HfZrPtS6 (space group Cm) was studied in optB88-vdW, where its orientationally averaged effective hole mass (harmonic average) equals 0.701 m₀.
Within GFN1-xTB (tight binding), B5N2P2As (space group I-4m2) is found to have an orientationally averaged effective hole mass (harmonic average) of 0.355 m₀, a G_VRH of 163.4 GPa, a polycrystalline Young's modulus (Hill) of 389.4 GPa, a C11 of 453.9 GPa and a C12 of 47.42 GPa.